Calculated properties

We ran SevenNet-l3i5 (machine-learned potential) on a neutral V_N center (site 2 of 2) in In₂Zr₈C₃N₃ [P3̄m1] (supercell size: 48 atoms, reference: pure elements) and found that its ΔE_f is 3.2 eV.
When a neutral Cᵢ center in Ga₈PtY₂ [P4/mmm] (supercell size: 44 atoms, reference: pure elements) is calculated with r²SCAN+SOC (remark: doubtful: it includes the strain energy of another functional's geometry), the ΔE_f is 1.5 eV.
When a neutral Zn vacancy (site 2 of 2) in ScZn2SbO6 [R3] (40-atom cell, from the pure elements) is calculated with DFT (PBEsol), the ΔE_f is 5.4 eV.
We ran DFT-LDA on a neutral Nbᵢ center in NbTaSc₂O₈ [P2] (supercell size: 24 atoms, reference: pure elements) (remark: doubtful: it includes the strain energy of another functional's geometry) and found that its ΔE_f is 2.5 eV.
We ran DFT (PBEsol) on a neutral Te_Cd center (site 5 of 7) in Cd₇STe₆ [R3m] (supercell size: 42 atoms, reference: pure elements) and found that its ΔE_f is 2.0 eV.
When a neutral Pd-on-In antisite in PtPd2In [P4/mmm] (32-atom cell, from the pure elements) is calculated with r2SCAN meta-GGA, the ΔE_f is 1.9 eV.
When a neutral Au_Ag center (site 1 of 3) in BiAg₃Au₄ [Pmma] (supercell size: 32 atoms, reference: pure elements) is calculated with MACE-MPA-0 (machine-learned potential), the ΔE_f is 0.1 eV.
We ran DFT (PBEsol) on a neutral V_Ga center (site 3 of 4) in Ga₂InP₂As [P3m1] (supercell size: 36 atoms, reference: pure elements) (remark: doubtful) and found that its ΔE_f is 3.2 eV.
When a neutral V_S center (site 3 of 8) in Zn₆PbBeS₈ [Cm] (supercell size: 32 atoms, reference: pure elements) is calculated with DFT (PBEsol), the ΔE_f is 1.8 eV.
We ran MACE-MPA-0 (machine-learned potential) on a neutral Se vacancy in a sheet of Ta2MoS5Se (36-atom cell, from the pure elements) and found that its ΔE_f is 2.0 eV.
When a neutral Asᵢ center in Ga₈AsSb₇ [Amm2] (supercell size: 32 atoms, reference: pure elements) is calculated with MACE-MPA-0 (machine-learned potential), the ΔE_f is 1.9 eV.
We ran r2SCAN meta-GGA on a neutral Pd-on-Rh antisite in RhPdIn2 [P4/mmm] (32-atom cell, from the pure elements) and found that its ΔE_f is 0.0 eV.
When a neutral H interstitial in LuFe2 [P63/mmc] (36-atom cell, Fe-rich) is calculated with r2SCAN meta-GGA (remark: doubtful: it includes the strain energy of another functional's geometry), the ΔE_f is -0.1 eV.
We ran MACE-MPA-0+D3(BJ) (machine-learned potential) on a neutral V_Ga center (site 2 of 3) in Ga₃InTe₃S [P3m1] (supercell size: 32 atoms, reference: pure elements) (remark: doubtful) and found that its ΔE_f is 1.8 eV.
We ran PET-MAD-S 1.6 (machine-learned potential) on a neutral H interstitial in Mg2Cd5ZnS8 [Cm] (32-atom cell, from the pure elements) and found that its ΔE_f is 1.4 eV.
We ran HSE06 hybrid DFT on a neutral V_Ta center (next to 4 Rh and 4 Ta) in RhTa₅ [Cmmm] (36-atom supercell, Ta-rich conditions) (remark: doubtful: it includes the strain energy of another functional's geometry) and found that its ΔE_f is 3.4 eV.